Calculated properties

Formula; Symmetry; Theory; Remark; ΔEf [eV/atom]
In₂GaPAs₂; Pm, monoclinic; hybrid DFT (HSE06); doubtful: it includes the strain energy of another functional's geometry; -0.4
Nb₄SiC₂P; P-6m2, hexagonal; DFT-LDA; doubtful: it includes the strain energy of another functional's geometry; -0.8